Calculated properties

amorphous Ga-Zn-O with Ga:Zn = 1:2, 24 Ga atoms, pristine structure from quench run 7
functional: LAK on r2SCAN geometries
remark: such values missed their lab check; a learned potential made the glass
site-averaged absolute value of C_Q for ⁷¹Ga (all Ga sites): 14.6 MHz
magnitude of the ⁷¹Ga quadrupole coupling constant C_Q averaged over the 23 atoms with 4 O nearest neighbors: 14.1 MHz